Calculated properties

optB86b-vdW on r²SCAN geometries run on AlRh (space group Pm-3m), iridium diffusion by exchange with a vacancy, on Rh's site, paired with a vacancy of Rh, rich limits set by the pure elements or spontaneous vacancies, ignoring other compounds (remark: the same calculation in r2SCAN missed its lab check; diffusion in real samples may be far faster) finished: diffusion activation energy at the equilibrium vacancy concentration under Rh-rich conditions = 5.68 eV, diffusion activation energy at the equilibrium vacancy concentration under Al-rich conditions = 3.95 eV
r2SCAN meta-GGA run on MoC (space group P-6m2), gold diffusion by exchange with a vacancy, on C's site, paired with a vacancy of C, rich limits set by the pure elements or spontaneous vacancies, ignoring other compounds (remark: this method missed its lab check; an upper bound; diffusion in real samples may be far faster) finished: diffusion activation energy at the equilibrium vacancy concentration under Mo-rich conditions = 4.06 eV, diffusion activation energy at the equilibrium vacancy concentration under C-rich conditions = 4.49 eV
optB86b-vdW on r²SCAN geometries run on Al3Ni2 (space group P-3m1), vanadium diffusion by exchange with a vacancy, on Al's site, paired with a vacancy of Al, rich limits set by the pure elements or spontaneous vacancies, ignoring other compounds (remark: the same calculation in r2SCAN missed its lab check; an upper bound; diffusion in real samples may be far faster) finished: diffusion activation energy at the equilibrium vacancy concentration under Ni-rich conditions = 2.53 eV, diffusion activation energy at the equilibrium vacancy concentration under Al-rich conditions = 3.56 eV
RPBE on r²SCAN geometries run on Al3Ru2 (space group I4/mmm), iridium diffusion by exchange with a vacancy, on Ru's site, paired with a vacancy of Ru, rich limits set by the pure elements or spontaneous vacancies, ignoring other compounds (remark: the same calculation in r2SCAN missed its lab check; diffusion in real samples may be far faster) finished: diffusion activation energy at the equilibrium vacancy concentration under Ru-rich conditions = 5.48 eV, diffusion activation energy at the equilibrium vacancy concentration under Al-rich conditions = 3.80 eV